First-principles data

Task: estimate the DFT-r2SCAN result for the neutral point defect v_Co in Y2Co2Zn in P4/mbm, no. 127 (periodic cell with 30 atoms).
Answer: average DOS within approximately ±0.4 eV of the Fermi level 0.760 states/eV per atom, spin polarization near the Fermi level -28.95 %, net spin magnetization integrated over the cell 8.609 μ_B and maximum local spin moment 1.185 μ_B

Q: What does rev-vdW-DF2 give for the point defect Mo_Cd in CdAs2 (cadmium diarsenide) in I4122, no. 98 (sublattice concentration 1/16) (remark: doubtful: the moment doesn't fit the electron count, so bands are partly filled on this k-mesh)?
A: The theoretical HOMO-LUMO energy gap ΔE_HL is 0.000 eV.

Q: What does MS1 give for a free-standing 2D crystal of YInI6 in C2, no. 5 (3-layer stack)?
A: The ionization potential is 6.67 eV.

Task: estimate the HSE12s result for a (10-10)-oriented surface of NiAs-type nickel polonide (14.4 Å thick).
Answer: average DOS within approximately ±0.2 eV of the Fermi level 0.430 states/eV per atom

Q: What does DFT-HSE06 give for a (110)-oriented surface of FeCoPt4Ni4 in P4mm, no. 99 (7.5 Å thick)?
A: The theoretical VBM–CBM gap is 0.00 eV.

Task: estimate the DFT-PBEsol result for the neutral point defect Si_Pt in TiPtSi in Pnma, no. 62 (pure-element reservoirs, 24-atom supercell).
Answer: ΔE_f 2.07 eV

In experiments on Nb (Im-3m), the work function is 4.37 eV (single crystal, (111) face, recommended from several methods).
Q: What does HSEsol give for the (111) surface of Nb in Fd-3m (11.0 Å film)?
A: The E_vac − E_F is 4.25 eV.

Q: What does PET-MAD-S 1.6 (machine-learned potential) give for Cd6Zn3HgSe2Te8 in Pm?
A: The incompressibility is 42 GPa.